First-principles data

- Al1 Cu4 Pt2 (C2/m), lattice fixed to that of Co₂Cu₄Al: PBEsol density of states within about 0.2 eV of the Fermi energy 0.328 states/eV per atom
- Ag1 Co8 Ni1 (P3m1), (11-20) in-plane biaxial strain of +1%: PBEsol+DMFT theoretical energy gap 0.00 eV
- C2 Cl1 F1 La2 N4 (Pm): PET-MAD-S 1.6 (machine-learned potential) V/N 15.3 A^3/atom
- Cl6 Li2 Rb1 Y1 (R-3): DD-RSH-CAM theoretical energy gap 9.07 eV
- C₆H₉N₃S₂ (P2₁), (001) in-plane biaxial strain of -1.2%: r²SCAN+D3(BJ) (remark: doubtful) harmonic average of the effective mass of holes over crystal directions 8.221 m₀
- Sc4RuNi2Zn (R-3m): SevenNet-0 (machine-learned potential) V/N 16.9 A^3/atom
- TaAl2O4 (Imma): SevenNet-0 (machine-learned potential) (remark: without LO-TO splitting) highest Γ-point phonon frequency 629 cm⁻¹
- B6 La1 Y2 (R-3m): r2SCAN V/N 12.9 A^3/atom